Simulation summary

formula	symmetry	theory	result
La2Pd3Ge2	No. 12	DFT (r2SCAN)	intraband plasma frequency 3.53 eV; Fermi velocity v_F (rms) 4.83 ×10⁵ m/s; bulk resistivity × electron mean free path 19.8 ×10⁻¹⁶ Ω m²; minimum plasma frequency 2.29 eV; ħω_p (max) 4.79 eV; product of bulk resistivity and mean free path (ρ_0λ) along the optimal axis 11.2 ×10⁻¹⁶ Ω m²
Nb3Mn8Ru	No. 156	DFT (r2SCAN)	intraband plasma frequency 0.89 eV; Fermi velocity v_F (rms) 0.93 ×10⁵ m/s; bulk resistivity × electron mean free path 63.0 ×10⁻¹⁶ Ω m²; minimum plasma frequency 0.85 eV; ħω_p (max) 0.97 eV; product of bulk resistivity and mean free path (ρ_0λ) along the optimal axis 52.1 ×10⁻¹⁶ Ω m²
Ca2Ni2Ir	C2/c	DFT (r2SCAN)	intraband plasma frequency 2.59 eV; Fermi velocity v_F (rms) 2.83 ×10⁵ m/s; bulk resistivity × electron mean free path 22.7 ×10⁻¹⁶ Ω m²; minimum plasma frequency 2.18 eV; ħω_p (max) 3.13 eV; product of bulk resistivity and mean free path (ρ_0λ) along the optimal axis 16.7 ×10⁻¹⁶ Ω m²
Mg4ZnSn3	No. 123	DFT (r2SCAN)	intraband plasma frequency 8.52 eV; Fermi velocity v_F (rms) 13.0 ×10⁵ m/s; bulk resistivity × electron mean free path 9.37 ×10⁻¹⁶ Ω m²; minimum plasma frequency 6.40 eV; ħω_p (max) 9.40 eV; product of bulk resistivity and mean free path (ρ_0λ) along the optimal axis 8.03 ×10⁻¹⁶ Ω m²
Ta2Pd5Pt5	C2/m	DFT (r2SCAN)	intraband plasma frequency 2.88 eV; Fermi velocity v_F (rms) 3.22 ×10⁵ m/s; bulk resistivity × electron mean free path 21.1 ×10⁻¹⁶ Ω m²; minimum plasma frequency 2.67 eV; ħω_p (max) 3.13 eV; product of bulk resistivity and mean free path (ρ_0λ) along the optimal axis 18.0 ×10⁻¹⁶ Ω m²
TiIrPdAl	No. 119	DFT (r2SCAN)	intraband plasma frequency 2.19 eV; Fermi velocity v_F (rms) 3.06 ×10⁵ m/s; bulk resistivity × electron mean free path 35.0 ×10⁻¹⁶ Ω m²; minimum plasma frequency 1.89 eV; ħω_p (max) 2.69 eV; product of bulk resistivity and mean free path (ρ_0λ) along the optimal axis 21.8 ×10⁻¹⁶ Ω m²
Dy2InGe2	P4/mbm	DFT (r2SCAN)	intraband plasma frequency 3.74 eV; Fermi velocity v_F (rms) 5.37 ×10⁵ m/s; bulk resistivity × electron mean free path 19.6 ×10⁻¹⁶ Ω m²; minimum plasma frequency 3.60 eV; ħω_p (max) 4.01 eV; product of bulk resistivity and mean free path (ρ_0λ) along the optimal axis 16.4 ×10⁻¹⁶ Ω m²
BaSr3Cu2	No. 12	r2SCAN+rVV10	intraband plasma frequency 2.04 eV; Fermi velocity v_F (rms) 3.13 ×10⁵ m/s; bulk resistivity × electron mean free path 40.3 ×10⁻¹⁶ Ω m²; minimum plasma frequency 1.89 eV; ħω_p (max) 2.24 eV; product of bulk resistivity and mean free path (ρ_0λ) along the optimal axis 34.5 ×10⁻¹⁶ Ω m²
MgNiCuZn	No. 216	DFT (r2SCAN)	intraband plasma frequency 7.66 eV; Fermi velocity v_F (rms) 8.61 ×10⁵ m/s; bulk resistivity × electron mean free path 7.31 ×10⁻¹⁶ Ω m²
ZrCuAg	No. 187	DFT (r2SCAN)	intraband plasma frequency 4.95 eV; Fermi velocity v_F (rms) 5.02 ×10⁵ m/s; bulk resistivity × electron mean free path 10.8 ×10⁻¹⁶ Ω m²; minimum plasma frequency 4.57 eV; ħω_p (max) 5.63 eV; product of bulk resistivity and mean free path (ρ_0λ) along the optimal axis 8.63 ×10⁻¹⁶ Ω m²
Sc3Au2	P4/mbm	DFT (r2SCAN)	intraband plasma frequency 2.14 eV; Fermi velocity v_F (rms) 2.02 ×10⁵ m/s; bulk resistivity × electron mean free path 24.8 ×10⁻¹⁶ Ω m²; minimum plasma frequency 1.85 eV; ħω_p (max) 2.63 eV; product of bulk resistivity and mean free path (ρ_0λ) along the optimal axis 19.1 ×10⁻¹⁶ Ω m²
PuCoAl	No. 38	DFT (r2SCAN)	intraband plasma frequency 1.30 eV; Fermi velocity v_F (rms) 1.41 ×10⁵ m/s; bulk resistivity × electron mean free path 44.8 ×10⁻¹⁶ Ω m²; minimum plasma frequency 1.13 eV; ħω_p (max) 1.58 eV; product of bulk resistivity and mean free path (ρ_0λ) along the optimal axis 30.3 ×10⁻¹⁶ Ω m²
Cu4Au	No. 87	DFT (r2SCAN)	intraband plasma frequency 8.04 eV; Fermi velocity v_F (rms) 10.6 ×10⁵ m/s; bulk resistivity × electron mean free path 8.24 ×10⁻¹⁶ Ω m²; minimum plasma frequency 7.83 eV; ħω_p (max) 8.15 eV; product of bulk resistivity and mean free path (ρ_0λ) along the optimal axis 7.97 ×10⁻¹⁶ Ω m²
MgNi2Ga2	P-3m1	DFT (r2SCAN)	intraband plasma frequency 5.99 eV; Fermi velocity v_F (rms) 6.86 ×10⁵ m/s; bulk resistivity × electron mean free path 9.60 ×10⁻¹⁶ Ω m²; minimum plasma frequency 5.82 eV; ħω_p (max) 6.31 eV; product of bulk resistivity and mean free path (ρ_0λ) along the optimal axis 9.19 ×10⁻¹⁶ Ω m²
La4Ag3Si	No. 123	DFT (r2SCAN)	intraband plasma frequency 3.10 eV; Fermi velocity v_F (rms) 3.56 ×10⁵ m/s; bulk resistivity × electron mean free path 20.1 ×10⁻¹⁶ Ω m²; minimum plasma frequency 2.22 eV; ħω_p (max) 3.46 eV; product of bulk resistivity and mean free path (ρ_0λ) along the optimal axis 16.7 ×10⁻¹⁶ Ω m²
Lu4Rh7Ge6	No. 229	DFT (r2SCAN)	intraband plasma frequency 2.86 eV; Fermi velocity v_F (rms) 3.42 ×10⁵ m/s; bulk resistivity × electron mean free path 22.5 ×10⁻¹⁶ Ω m²